At the r²SCAN level, Ta2NbW4 [No. 8] shows an electronic density of states near the Fermi level (within about 0.4 eV) of 0.640 states/eV per atom.
At the PBEsol level, the Sn_Mn defect in Cu3Au-type Mn3Ge (on 1 of 24 sublattice sites) shows an electronic density of states near the Fermi level (within about 0.4 eV) of 1.045 states/eV per atom, a spin polarization near E_F of 30.44 % and a largest local spin magnetic moment μ_spin of 2.061 μ_B.
According to rVV10, Co3NiO8 [No. 166] has an electronic density of states near the Fermi level (within about 0.4 eV) of 0.735 states/eV per atom, a spin polarization near E_F of -54.44 %, a Hill shear modulus of 34.94 GPa, a polycrystalline Young's modulus (Hill) of 91.56 GPa, a C11 of 316.4 GPa and a C12 of 103.5 GPa.
According to BLYP, the neutral Ir_Al defect (8-fold site) in Ru2IrNiAl4 [No. 166] (32-atom host supercell) has an electronic density of states near the Fermi level (within about 0.4 eV) of 0.360 states/eV per atom.
According to rSCAN, the Hg_Al defect (next to 6 Al and 6 Nb) in HfNb7Al2C6 [No. 156] (with 25% mercury) has an electronic density of states near the Fermi level (within about 0.4 eV) of 0.261 states/eV per atom.
At the HSE03 level, the Re_Mo defect (site 1 of 2) in δ-MoN [No. 186] (on 1 of 16 sublattice sites) shows an electronic density of states near the Fermi level (within about 0.4 eV) of 0.283 states/eV per atom.
At the HSE06 level, Au6In2BiSb3 [No. 6] shows an electronic density of states near the Fermi level (within about 0.4 eV) of 0.308 states/eV per atom.
According to WC, Ge4Si3C [No. 8] has an electronic density of states near the Fermi level (within about 0.4 eV) of 0.073 states/eV per atom.
According to r²SCAN, Zr3IrN [No. 63] has an electronic density of states near the Fermi level (within about 0.4 eV) of 0.544 states/eV per atom.
According to HSE12s, ScPt3Al2 [No. 194] has an electronic density of states near the Fermi level (within about 0.4 eV) of 0.207 states/eV per atom.
According to SCAN+rVV10, the S_N defect in Ba3FeN3 [No. 176] (on 1 of 12 sublattice sites) has an electronic density of states near the Fermi level (within about 0.4 eV) of 0.245 states/eV per atom, a spin polarization near E_F of 5.47 %, a total spin magnetic moment of the cell of 0.891 μ_B and a largest local spin magnetic moment μ_spin of 2.459 μ_B.
According to r²SCAN, SnGe2 [I-4m2] has an electronic density of states near the Fermi level (within about 0.4 eV) of 0.047 states/eV per atom.